Ca4AuZn3 in Pmm2 by r2SCAN => elastic constant (C44) 16.4 GPa, elastic constant (C55) 19.2 GPa, elastic constant (C66) 24.3 GPa